Crystal, Symmetry, System, Method, Result
B2 PdAl, Pm-3m, +1% biaxial strain in the (110) plane, PBEsol, lowest zone-centre optic mode frequency (negative when imaginary) 218.6 1/cm
anti-CdI2-type argentous oxide, -, "(0001) biaxial strain, ε = +3%", r2SCAN, lowest zone-centre optic mode frequency (negative when imaginary) 131.3 1/cm
Sr2CaO3, P-3m1, +1.2% biaxial strain in the (0001) plane, PBE, lowest zone-centre optic mode frequency (negative when imaginary) 91.84 1/cm; average high-frequency dielectric constant 3.812; direction-averaged n(0) 1.952; birefringence n_∥ − n_⊥ relative to the optic axis -0.008
ordered HgS0.5Se0.5, P3m1, -, PBE, lowest zone-centre optic mode frequency (negative when imaginary) 21.55 1/cm
sulphur (S), P3121, -, PBE, lowest zone-centre optic mode frequency (negative when imaginary) 57.17 1/cm
tungsten disulphide (WS2), P63/mmc, uniaxial strain ∥ [1-100]: +3%, PBE+D3(BJ), lowest zone-centre optic mode frequency (negative when imaginary) 28.22 1/cm
LiCu2SbI6, P4/m, -, SevenNet-l3i5+D3(BJ) (machine-learned potential), lowest zone-centre optic mode frequency (negative when imaginary) -93.70 1/cm
strontium disilicide (SrSi2), P4132, -, PBEsol, lowest zone-centre optic mode frequency (negative when imaginary) 62.39 1/cm
1T-SnSe2, P-3m1, -1.5% biaxial strain in the (0001) plane, MACE-MPA-0+D3(BJ) (machine-learned potential), lowest zone-centre optic mode frequency (negative when imaginary) 118.4 1/cm
ordered Ge0.5Si0.5O2, Cmmm, uniaxial strain ∥ [010]: +3%, PBE, lowest zone-centre optic mode frequency (negative when imaginary) 183.7 1/cm; average high-frequency dielectric constant 4.008
ordered Pt2Ge0.5Sn0.5, P-6m2, -, PET-MAD-S 1.6 (machine-learned potential), lowest zone-centre optic mode frequency (negative when imaginary) -57.80 1/cm
ScAlP2, P3m1, -, PBE, lowest zone-centre optic mode frequency (negative when imaginary) 73.83 1/cm; average high-frequency dielectric constant 8.794; direction-averaged n(0) 2.966
Cu2AuSn, F-43m, -, PET-MAD-S 1.6 (machine-learned potential), lowest zone-centre optic mode frequency (negative when imaginary) 77.56 1/cm
ordered GaSe0.75S0.25, Pm, -, SevenNet-l3i5+D3(BJ) (machine-learned potential), lowest zone-centre optic mode frequency (negative when imaginary) 48.58 1/cm
zinc-blende ZnS, F-43m, uniaxial strain ∥ [001]: -1.6%, PBE, lowest zone-centre optic mode frequency (negative when imaginary) 262.1 1/cm
Sr2HfRuO6, P4/mmm, -, SevenNet-0 (machine-learned potential), lowest zone-centre optic mode frequency (negative when imaginary) -137.5 1/cm
CoRu, P4/mmm, -, PET-OMat-S (machine-learned potential), lowest zone-centre optic mode frequency (negative when imaginary) 164.8 1/cm
In2PN, P-4m2, at a pressure of 2 GPa, WC, lowest zone-centre optic mode frequency (negative when imaginary) 78.12 1/cm
GeCSi10, Cm, +2.25% [010]/[001] shear strain, PBE, lowest zone-centre optic mode frequency (negative when imaginary) 104.9 1/cm
cesium hexachloropalladate (Cs2PdCl6), Fm-3m, -, PBEsol, lowest zone-centre optic mode frequency (negative when imaginary) 50.42 1/cm
titanium monocarbide (TiC), P63mc, -, PBE, lowest zone-centre optic mode frequency (negative when imaginary) -58.09 1/cm
NaReO4, I41/a, +1.2% biaxial strain in the (001) plane, PBEsol, lowest zone-centre optic mode frequency (negative when imaginary) 78.11 1/cm
AgCoAl, I4mm, +3% biaxial strain in the (001) plane, MACE-MPA-0 (machine-learned potential), lowest zone-centre optic mode frequency (negative when imaginary) 104.3 1/cm
copper gallium disulfide (CuGaS2), P63/mmc, -, PBEsol, lowest zone-centre optic mode frequency (negative when imaginary) 22.37 1/cm